We ran HSE06 (relaxed in HSE06) on an O vacancy holding two H in amorphous InGaZnO4 of low density (4.75 g/cm³) (mean over sites) (remark: a learned potential made the glass; not checked against measurements; the RPA puts such levels lower in energy) and found that its transition level below conduction band (+2/0) is -0.14 eV and its transition level below conduction band (+2/0, after any downhill hop at each charge) is -0.09 eV.